Compound  Symmetry  Case  Functional  Remark  Result
ScHf₂Ge₄VSe₁₂  #143  -  r²SCAN+rVV10  -  average volume per atom 24.3 Å3/atom
Ir₃Pd₁₃Sb₁₆  #164  -  DFT-r2SCAN  -  enthalpy of formation -0.39 eV per atom
Ca₆Cu₁₆Al₇  #225  H interstitial defect  DFT-r2SCAN  -  Eb of one added H atom 1.23 eV; partial atomic volume of a single added H atom -6.4 Å³; change in total magnetization of the cell upon insertion of one H atom 0.00 Bohr magnetons
Mg₆SbPN₂  #225  -  derived from a search for surface states (r²SCAN)  the crystal distorts in a learned potential  semilocal Eg(surface)/Eg(bulk) 78 %